HfSnS$_4$ (space group P-3m1, No. 164) / PBE+D3(BJ) / shear modulus (Hill average): 25.13 GPa / Young's modulus (Hill average): 61.56 GPa / elastic constant C11: 135.9 GPa / elastic constant C12: 29.66 GPa / elastic constant C13: 10.00 GPa
B2 YAu (space group Pm-3m) / CHGNet 0.3.0 (machine-learned potential) / shear modulus (Hill average): 7.59 GPa / Young's modulus (Hill average): 22.04 GPa / elastic constant C11: 90.30 GPa / elastic constant C12: 70.13 GPa / elastic constant C44: 6.26 GPa / Poisson's ratio (Hill average): 0.452
Au$_2$CuSn$_3$ (space group C2/m, No. 12) / PET-MAD-S 1.6 (machine-learned potential) / shear modulus (Hill average): 24.91 GPa / Young's modulus (Hill average): 67.77 GPa
cinnabar-phase cadmium telluride / DFT-PBEsol / shear modulus (Hill average): 17.28 GPa / Young's modulus (Hill average): 46.19 GPa / energy relative to the wurtzite structure: 79.09 meV/atom / Poisson's ratio (Hill average): 0.337 / longitudinal speed of sound in a polycrystal: 3.271 km/s / transverse speed of sound in a polycrystal: 1.623 km/s [measured: CdTe (F-43m): shear modulus = 14.2 GPa, longitudinal speed of sound = 3.08 km/s; CdTe (cubic, F-43m): Young's modulus = 36.52 GPa; CdTe (zincblende, F-43m): Poisson's ratio = 0.41, transverse speed of sound = 1.7 km/s (300 K)]
K$_2$AgBr$_3$ (space group P-3m1, No. 164) / PET-MAD-S 1.6 (machine-learned potential) / shear modulus (Hill average): 7.47 GPa / Young's modulus (Hill average): 20.16 GPa / elastic constant C11: 29.56 GPa / elastic constant C12: 19.54 GPa / elastic constant C13: 17.78 GPa / elastic constant C33: 30.51 GPa
LaLuAl$_2$O$_6$ (space group P4/mmm, No. 123) / SevenNet-0 (machine-learned potential) / shear modulus (Hill average): 108.8 GPa / Young's modulus (Hill average): 275.8 GPa / elastic constant C11: 333.2 GPa / elastic constant C12: 135.8 GPa / elastic constant C13: 124.3 GPa / elastic constant C33: 347.5 GPa
Li$_5$NaCl$_6$ (space group C2/m, No. 12) / PET-MAD-S 1.6 (machine-learned potential) / shear modulus (Hill average): 20.40 GPa / Young's modulus (Hill average): 51.03 GPa / Poisson's ratio (Hill average): 0.251 / longitudinal speed of sound in a polycrystal: 5.381 km/s / transverse speed of sound in a polycrystal: 3.103 km/s / elastic Debye temperature: 393.9 K
Pd$_2$Fe$_3$ (space group R-3m, No. 166) / EAM (force field) / shear modulus (Hill average): 49.55 GPa / Young's modulus (Hill average): 134.3 GPa / elastic constant C11: 250.3 GPa / elastic constant C12: 122.5 GPa / elastic constant C13: 97.59 GPa / elastic constant C33: 258.6 GPa